r²SCAN gives substitutional Zn on an Hf site near the amorphous HfO2/amorphous In3GaZn2O8 interface (site in the amorphous HfO2 film, 5.8 Å off interface 2, CN = 6 (O)) (remark: one site in one model; a metastable level in HSE06; involves a charge at which the stack's own anions bond to each other; the same calculation in HSE06 missed its lab check) a transition level above valence band of amorphous In3GaZn2O8 (0/-1) of 0.34 eV.
r²SCAN gives interstitial O near the interface of amorphous Al2O3 on amorphous In3GaZn2O8 (5.6 Å into the amorphous Al2O3 from interface 1, bonded to 1 Al + 1 O at charge 0, bonded to 3 Al at charge -2) (remark: one site in one model; a metastable level in HSE06; the defect moves or rebonds away from this site; its depth differs with its charge; the same calculation in HSE06 missed its lab check) a transition level above valence band of amorphous In3GaZn2O8 (0/-1) of 0.98 eV and a transition level above valence band of amorphous In3GaZn2O8 (-1/-2) of 1.09 eV.